Calculated properties

- pristine TiN(100), reaction RuCp2 → C10H9Ru* + H* (by C-H scission, with the H going to the surface's N; RuCp2 = bis(cyclopentadienyl)ruthenium) at a full inhibitor layer of butanal (bound by butanal → C4H7O* + ½ H2; 5.6 per nm²), cell footprint 1.78 nm²: r2SCAN+rVV10 (remark: a spectator ligand has slipped on or left its metal; an unconfirmed saddle; the inhibitors move aside, over an unknown barrier) Bader charge of the reacting Ti atom at the transition state 1.91 e, Bader charge of the reacting N atom at the transition state -1.69 e, Bader charge of the reacting C atom at the transition state -0.45 e, Bader charge of the reacting H atom at the transition state 0.39 e
- a-TiO2 with an OH site density of 4.1 sites/nm², reaction Hf(MeCp)2Me(OMe) → Hf(MeCp)2(OMe)* + Me* (Hf(MeCp)2Me(OMe) = methoxo(methyl)bis(methylcyclopentadienyl)hafnium), cell footprint 1.46 nm²: r2SCAN+rVV10 (remark: one patch of a glass that a learned potential made; the saddle covers only part of the step) Bader charge of the reacting Ti atom at the transition state 2.34 e, Bader charge of the reacting O atom at the transition state -1.21 e, Bader charge of the reacting Hf atom at the transition state 2.28 e, Bader charge of the reacting C atom at the transition state -0.49 e
- clean C54-TiSi2(001) surface, reaction Hf(OtBu)4 → C16H35HfO4* + H* (by C-H scission; Hf(OtBu)4 = tetrakis(tert-butoxo)hafnium), cell footprint 1.57 nm²: r2SCAN+rVV10 (remark: the slab has a lower form) Bader charge of the reacting Ti atom at the transition state 1.39 e, Bader charge of the reacting C atom at the transition state -0.34 e, Bader charge of the reacting H atom at the transition state -0.29 e